Computed values

formula	space group	theory	result
L12 Al3Y(221) surface	-	r2SCAN meta-GGA	E_vac − E_F 3.83 eV
AgIrO3	Pmma	r2SCANh	D_calc 9.42 g/cm3; decomposition energy (negative if stable) 53 meV atom⁻¹
B2Ta2Tc(201) surface	P4/mbm	RPBE	energy of nitrogen adsorption with the revised Perdew–Burke–Ernzerhof (RPBE) functional -1.40 eV
MgO4SiZn	Imma	r2SCAN meta-GGA	B_0 201 GPa
AlLiPt3Si5	Imm2	r2SCAN meta-GGA	average volume per atom 15.0 Å³/atom
Al2Ca3Hf2O12Si	I4_122	r2SCAN meta-GGA	net magnetization 0.00 Bohr magnetons per atom
InNaSe2(10-14) surface	R-3m	r2SCAN+rVV10	surface energy σ 0.39 J m⁻²
NiPdTc8	Amm2	r2SCAN meta-GGA	enthalpy of formation -0.05 eV/atom